Computed values

With r2SCAN meta-GGA, we obtain for FeZn [P4/nmm, No. 129] a largest atom-resolved magnetic moment of 2.75 μ_B, a magnetization of 0.00 T, a Fermi-level spin polarization magnitude of 0.00 % and an energy advantage of parallel spin alignment over the best alternative arrangement of -54 meV per magnetic atom.
Calculations on Na2S3Zn2 [C2/c, No. 15] with r2SCAN+rVV10 yield a mean atomic volume of 20.0 Å3/atom.
Calculations on F2Mg3O10Si4 [P-1, No. 2] with r2SCAN meta-GGA yield an E_f of -3.19 eV atom⁻¹.
Calculations on stannite CuGaS4Zn2 with r2SCAN meta-GGA yield a ρ_calc of 4.27 g cm⁻³, an E_hull (compound itself excluded from the hull) of 3 meV per atom and a cohesive energy of the solid of 3.52 eV atom⁻¹.
With DFT (PBEsol), we obtain for Mo2Nb3Ti4 [P-1, No. 2] a mean atomic volume of 16.4 Å3/atom.
Calculations on Ir3Nb2Ru (010) [Cmmm, No. 65] with r2SCAN meta-GGA yield a work function Φ of 4.92 eV.
Calculations on LuScRh8B8 [P-4m2] with r2SCAN meta-GGA yield a ρ_calc of 9.19 g cm⁻³, an E_hull (compound itself excluded from the hull) of 40 meV per atom, a cohesive energy of the solid of 6.24 eV atom⁻¹ and an electronic density of states at the Fermi level N(E_F) of 0.46 per eV per atom.
With r2SCAN meta-GGA, we obtain for Cu2S2Se2SiZn [P1, No. 1] a highest hole effective mass in any crystal direction of 4.68 m_e, a VB1–VB2 splitting at the VBM of 0.14 eV, a smallest energy separation to the next band among states near the valence band maximum of 0.09 eV and a splitting between the spin-up and spin-down valence band maxima of 0.00 eV.
With r2SCAN+rVV10, we obtain for TeZn a ρ_calc of 5.70 g cm⁻³ and a cohesive energy of the solid of 2.63 eV atom⁻¹. Experimentally, it has a density of 5.636 g/cm³ (cubic, single crystal, 298 K) and a cohesive energy of 104.6 kcal/mol, or 2.268 eV per atom (atomization energy per formula unit).
With r2SCAN meta-GGA, we obtain for D022-TiGa3 [I4/mmm] an E_f of -0.40 eV atom⁻¹.
Calculations on GeS3 [P21/m, No. 11] (wavelength: 450) with HSE06 with independent particles, at long wavelengths yield a zero-frequency refractive index n(0) from HSE06 bands in the IPA of 3.13 and a long-wavelength birefringence in the independent-particle approximation with HSE06 bands of 0.500. Experiment gives GeS3 (amorphous) a refractive index of 2.113 (at 589 nm).
With r2SCAN meta-GGA, we obtain for a dilute Ge solute in Co2Ir [Cm] a ΔH_sol(Ge) of -0.09 eV, a solution energy of Ge at the solubility limit of 0.58 eV and a lattice volume change per dissolved germanium atom of 3.0 Å^3.